Computed values

ωB97M(2) with measured sublimation enthalpies predicts that the reaction 6 Zn(C2H5)2(g) + 2 MoOF4(g) → Mo(s) + MoO2F2(g) + 6 Zn(C2H5)F(g) + 3 C2H4(g) + 3 C2H6(g) (remark: the same calculation in ωB97M-V missed its lab check) has a reaction enthalpy at 298 K of -2.02 eV.